{"compound": "uncovered (0001) face of ruthenium", "system": "Ru atom (in C8H8O2Ru; bonded to 6 C, and to 2 Ru of the surface) of reacted tricarbonyl(1,3-cyclohexadiene)ruthenium (split into C8H8O2Ru (on Ru) and CO (on Ru)), adsorbate coverage of 0.99 per nm²", "method": "r²SCAN on r²SCAN+rVV10 geometries", "remark": "other products may be lower", "ground-state Bader charge of Ru [e]": 0.52, "Q_Bader of Ru (final state, incl. core-hole charge) [e]": 0.15, "core-hole-induced increase in the adsorbate's Bader electron count (overestimates CT)": 1.00}